r2SCAN meta-GGA predicts that a freestanding (111) thin film (t = 1.1 nm) of Rh (No. 225) (thickness: 5 atomic layers, top-side adsorbate: ordered H at 8 atoms/nm², temperature: 300 K, transport direction: [10-1], partitioning: atomic-sphere projection) (remark: magnetic here, unlike the bulk, perhaps spuriously; functionals differ widely on its moments) has a fraction of the ballistic conductance carried by the adsorbed H atoms of 0.1 %, a layer-resolved ballistic conductance fraction (layer 1 from the top) of 21.0 %, a layer-resolved ballistic conductance fraction (layer 2 from the top) of 21.0 %, a layer-resolved ballistic conductance fraction (layer 3 from the top) of 16.6 %, a layer-resolved ballistic conductance fraction (layer 4 from the top) of 19.9 % and a layer-resolved ballistic conductance fraction (layer 5 from the top) of 21.3 %.
r2SCAN meta-GGA predicts that a free-standing wire, 1.33 nm across and running along [111], of RuAl (No. 221) (54 atoms/cell, cell formula Al27Ru27, 300 K, I ∥ wire axis, site-projected within atomic spheres) (remark: magnetic here, unlike the bulk, perhaps spuriously; functionals differ widely on its moments; the k-mesh may miscount a channel) has a fraction of the ballistic conductance carried by undercoordinated atoms of 64.0 %.
r2SCAN meta-GGA gives a freestanding (111) thin film (t = 4 nm) of Ir (No. 225) (thickness 18 ML, temperature 300 K, current direction [10-1], resolved by atomic-sphere weights) (remark: a lower magnetic state may have been missed) a layer-resolved ballistic conductance fraction (layer 1 from the top) of 7.0 %, a layer-resolved ballistic conductance fraction (layer 2 from the top) of 5.9 %, a layer-resolved ballistic conductance fraction (layer 3 from the top) of 5.1 %, a layer-resolved ballistic conductance fraction (layer 4 from the top) of 5.1 %, a layer-resolved ballistic conductance fraction (layer 5 from the top) of 5.4 % and a layer-resolved ballistic conductance fraction (layer 6 from the top) of 5.5 %.
r2SCAN meta-GGA predicts that a free-standing 1.7 nm thick (001) film of TiSi2 (Fddd) (with a the shortest axis and c the longest, 8 atomic layers, with 5.1 O atoms/nm² adsorbed in an ordered layer on the top face, 300 K, current along [1-10], by projection on atomic spheres) has a fraction of the ballistic conductance carried by the adsorbed O atoms of 0.8 %, a layer-resolved ballistic conductance fraction (layer 1 from the top, mixed Ti–Si plane) of 17.5 %, a layer-resolved ballistic conductance fraction (layer 2 from the top, mixed Ti–Si plane) of 11.7 %, a layer-resolved ballistic conductance fraction (layer 3 from the top, mixed Ti–Si plane) of 11.3 %, a layer-resolved ballistic conductance fraction (layer 4 from the top, mixed Ti–Si plane) of 10.2 % and a layer-resolved ballistic conductance fraction (layer 5 from the top, mixed Ti–Si plane) of 10.3 %.
r2SCAN meta-GGA predicts that a free-standing 0.84 nm thick (001) film of NiSi (Pnma) (12 atomic layers, both faces Si-terminated and cut 0.59 Å above the next Ni layer, with 5.9 F atoms/nm² adsorbed in an ordered layer on the top face, 300 K, current along [010], by projection on atomic spheres) has a layer-resolved ballistic conductance fraction (layer 6 from the top, Ni plane) of 12.8 %, a layer-resolved ballistic conductance fraction (layer 7 from the top, Ni plane) of 12.5 %, a layer-resolved ballistic conductance fraction (layer 8 from the top, Si plane) of 3.2 %, a layer-resolved ballistic conductance fraction (layer 9 from the top, Si plane) of 2.9 %, a layer-resolved ballistic conductance fraction (layer 10 from the top, Ni plane) of 11.4 % and a layer-resolved ballistic conductance fraction (layer 11 from the top, Ni plane) of 14.8 %.
r2SCAN meta-GGA gives a freestanding (0001) thin film (t = 3.98 nm) of MoP (No. 187) (25 atomic layers thick, Mo-terminated top and bottom, current in the [11-20] direction at 300 K, site-projected within atomic spheres) a layer-resolved ballistic conductance fraction (layer 7 from the top, Mo plane) of 6.5 %, a layer-resolved ballistic conductance fraction (layer 8 from the top, P plane) of 0.4 %, a layer-resolved ballistic conductance fraction (layer 9 from the top, Mo plane) of 6.5 %, a layer-resolved ballistic conductance fraction (layer 10 from the top, P plane) of 0.4 %, a layer-resolved ballistic conductance fraction (layer 11 from the top, Mo plane) of 6.5 % and a layer-resolved ballistic conductance fraction (layer 12 from the top, P plane) of 0.3 %.
r2SCAN meta-GGA gives a free-standing 0.39 nm thick (001) film of MoSi2 (I4/mmm) (3 atomic layers, both faces Si-terminated and cut 1.29 Å above the next Mo layer, 300 K, current along [010], by projection on atomic spheres) (remark: the relaxation wasn't fully converged; magnetic here, unlike the bulk, perhaps spuriously; functionals differ widely on its moments) a layer-resolved ballistic conductance fraction (layer 1 from the top, Si plane) of 14.0 % and a layer-resolved ballistic conductance fraction (layer 2 from the top, Mo plane) of 72.1 %.
r2SCAN meta-GGA gives a freestanding (100) thin film (t = 0.72 nm) of Cu (No. 225) (thickness 4 ML, temperature 300 K, current direction [011], resolved by atomic-sphere weights) a layer-resolved ballistic conductance fraction (layer 1 from the top) of 24.6 % and a layer-resolved ballistic conductance fraction (layer 2 from the top) of 25.4 %.
r2SCAN meta-GGA gives a freestanding (001) thin film (t = 0.4 nm) of Mo2N (No. 141) (6 atomic layers, 300 K, current along the more conductive in-plane <100> axis, by projection on atomic spheres) a layer-resolved ballistic conductance fraction (layer 1 from the top, Mo plane) of 34.5 %, a layer-resolved ballistic conductance fraction (layer 2 from the top, N plane) of 2.5 % and a layer-resolved ballistic conductance fraction (layer 3 from the top, Mo plane) of 13.0 %.
r2SCAN meta-GGA gives a freestanding (100) thin film (t = 1.1 nm) of Mo (No. 229) (thickness: 7 atomic layers, top-side adsorbate: ordered H at 10.1 atoms/nm², temperature: 300 K, transport direction: [001], partitioning: atomic-sphere projection) a layer-resolved ballistic conductance fraction (layer 6 from the top) of 7.1 % and a layer-resolved ballistic conductance fraction (layer 7 from the top) of 32.0 %.
r2SCAN meta-GGA predicts that a free-standing 4.91 nm thick (111) film of CoSi2 (Fm-3m) (48 atomic layers, both faces Si-terminated and cut 0.77 Å above the next Co layer, 300 K, current along [10-1], by projection on atomic spheres) has a layer-resolved ballistic conductance fraction (layer 19 from the top, Si plane) of 0.6 %, a layer-resolved ballistic conductance fraction (layer 20 from the top, Co plane) of 4.6 %, a layer-resolved ballistic conductance fraction (layer 21 from the top, Si plane) of 0.6 %, a layer-resolved ballistic conductance fraction (layer 22 from the top, Si plane) of 0.6 %, a layer-resolved ballistic conductance fraction (layer 23 from the top, Co plane) of 4.7 % and a layer-resolved ballistic conductance fraction (layer 24 from the top, Si plane) of 0.6 %.
r2SCAN meta-GGA gives a freestanding (111) thin film (t = 1.81 nm) of Ta (No. 229) (thickness 19 ML, temperature 300 K, current direction [10-1], resolved by atomic-sphere weights) (remark: magnetic here, unlike the bulk, perhaps spuriously; functionals differ widely on its moments) a layer-resolved ballistic conductance fraction (layer 1 from the top) of 4.5 %, a layer-resolved ballistic conductance fraction (layer 2 from the top) of 4.1 %, a layer-resolved ballistic conductance fraction (layer 3 from the top) of 3.4 %, a layer-resolved ballistic conductance fraction (layer 4 from the top) of 5.0 %, a layer-resolved ballistic conductance fraction (layer 5 from the top) of 5.0 % and a layer-resolved ballistic conductance fraction (layer 6 from the top) of 5.4 %.
r2SCAN meta-GGA gives a freestanding (110) thin film (t = 0.99 nm) of CuAl2 (No. 140) (9 atomic layers, Al termination on both faces, as-cut d12 = 1.35 Å to the subsurface Al layer, ordered O overlayer on the top face, coverage 4.9 atoms nm⁻², T = 300 K, I ∥ [001], atomic-sphere projection) a layer-resolved ballistic conductance fraction (layer 6 from the top, Al plane) of 4.5 %, a layer-resolved ballistic conductance fraction (layer 7 from the top, Cu plane) of 27.4 %, a layer-resolved ballistic conductance fraction (layer 8 from the top, Al plane) of 4.9 % and a layer-resolved ballistic conductance fraction (layer 9 from the top, Al plane) of 11.2 %.
r2SCAN meta-GGA predicts that a free-standing 3.04 nm thick (110) film of NiAl (Pm-3m) (15 atomic layers, with 8.6 N atoms/nm² adsorbed in an ordered layer on the top face, 300 K, current along [001], by projection on atomic spheres) (remark: the adsorbed layer is unstable against desorbing as molecules) has a layer-resolved ballistic conductance fraction (layer 12 from the top, mixed Al–Ni plane) of 6.5 %, a layer-resolved ballistic conductance fraction (layer 13 from the top, mixed Al–Ni plane) of 7.0 %, a layer-resolved ballistic conductance fraction (layer 14 from the top, mixed Al–Ni plane) of 7.1 % and a layer-resolved ballistic conductance fraction (layer 15 from the top, mixed Al–Ni plane) of 7.7 %.
r2SCAN meta-GGA gives a freestanding (100) thin film (t = 0.33 nm) of TiSi (No. 62) (atomic layers: 4, termination: Ti on Si (both surfaces), as-cut outer layer spacing: 0.86 Å, temperature: 300 K, current direction: [010], projection: atomic spheres) (remark: very sensitive to the Fermi level) a layer-resolved ballistic conductance fraction (layer 1 from the top, Ti plane) of 47.2 % and a layer-resolved ballistic conductance fraction (layer 2 from the top, Si plane) of 2.8 %.
r2SCAN meta-GGA predicts that a freestanding (111) thin film (t = 0.69 nm) of Al (No. 225) (thickness: 3 atomic layers, top-side adsorbate: ordered H at 7.3 atoms/nm², temperature: 300 K, transport direction: [10-1], partitioning: atomic-sphere projection) (remark: the adsorbed layer is unstable against desorbing as molecules) has a fraction of the ballistic conductance carried by the adsorbed H atoms of 3.7 %, a layer-resolved ballistic conductance fraction (layer 1 from the top) of 31.9 %, a layer-resolved ballistic conductance fraction (layer 2 from the top) of 34.1 % and a layer-resolved ballistic conductance fraction (layer 3 from the top) of 30.3 %.